With r²SCAN+D4, we obtain for S2O3Cl4 (P-1) a magnetic moment of 0.0 μ_B/atom.